DFT results

At the BLYP+D3 level, tetragonal bismuth oxychloride shows a formation energy from the elements of -1.34 eV atom⁻¹. Experiment gives it a formation enthalpy of -369 kJ/mol (tetragonal).

At the DFT (LDA) level, Mg4SiGeO8 (space group No. 156) (remark: doubtful: it includes the strain energy of another functional's geometry) shows a formation energy from the elements of -2.89 eV atom⁻¹.

At the MS-B86bl level, Al4InSbAs4 (space group No. 44) shows a formation energy from the elements of -0.38 eV atom⁻¹.

At the SOGGA level, SnScO2 (space group No. 166) shows a formation energy from the elements of -2.51 eV atom⁻¹.

At the PET-MAD-S 1.6 (machine-learned potential) level, Cu3Ir (space group No. 25) shows a formation energy from the elements of 0.08 eV atom⁻¹.

At the DFT-PBEsol level, Nb3HfC2P2 (space group No. 156) shows a formation energy from the elements of -0.99 eV atom⁻¹.

At the DFT-PBEsol level, PtCdH6 (space group No. 148) shows a formation energy from the elements of 0.04 eV atom⁻¹.

According to rVV10, Ti3ZrS7Se (space group No. 156) has a formation energy from the elements of -1.45 eV atom⁻¹.

At the PET-OMat-S (machine-learned potential) level, Al9CuRh2 (space group No. 164) shows a formation energy from the elements of -0.34 eV atom⁻¹.

At the DFT (r2SCAN) level, Cu2TlKCl4 (space group No. 23) shows a formation energy from the elements of -1.15 eV atom⁻¹.

At the DFT (r2SCAN) level, Zn6CdZr2 (space group No. 191) shows a formation energy from the elements of -0.21 eV atom⁻¹.

According to DFT-PBEsol, Al3InAsSb3 (space group No. 38) has a formation energy from the elements of -0.15 eV atom⁻¹.

According to DFT (LDA), YLaSbC2 (space group No. 107) (remark: doubtful: it includes the strain energy of another functional's geometry) has a formation energy from the elements of 0.36 eV atom⁻¹.

At the hybrid DFT (HSE06) level, BaPtAlSn2 (space group Imm2) shows a formation energy from the elements of -0.76 eV atom⁻¹.

According to OFR2, Ba4GeP (space group P4/mmm) has a formation energy from the elements of -0.76 eV atom⁻¹.

At the DFT (LDA) level, LiBrF2 (space group No. 194) (remark: doubtful: it includes the strain energy of another functional's geometry) shows a formation energy from the elements of -1.92 eV atom⁻¹.

At the WC level, Rb3Cl2Br (space group No. 164) (remark: doubtful: it includes the strain energy of another functional's geometry) shows a formation energy from the elements of -2.09 eV atom⁻¹.

At the hybrid DFT (HSE06) level, GaTi3 (space group No. 223) (remark: doubtful: it includes the strain energy of another functional's geometry) shows a formation energy from the elements of -0.29 eV atom⁻¹.

According to DFT (LDA), ZnMg5Te3Se3 (space group No. 146) has a formation energy from the elements of -0.91 eV atom⁻¹.

At the hybrid DFT (HSE06) level, NiRuMoW (space group No. 25) shows a formation energy from the elements of 0.14 eV atom⁻¹.

According to RPA@PBEsol, trimanganese silicide (Mn3Si) (space group No. 221) (remark: doubtful: it includes the strain energy of another functional's geometry) has a formation energy from the elements of -0.20 eV atom⁻¹. When Mn3Si (Fm-3m) is measured, the formation enthalpy is -136.8 kJ/mol.

According to DFT (LDA), RhW (space group No. 51) (remark: doubtful: it includes the strain energy of another functional's geometry) has a formation energy from the elements of -0.18 eV atom⁻¹.

At the DFT (r2SCAN) level, CaPbF4 (space group No. 141) shows a formation energy from the elements of -3.38 eV atom⁻¹.

At the DFT (r2SCAN) level, SiSn (space group No. 24) shows a formation energy from the elements of 0.13 eV atom⁻¹.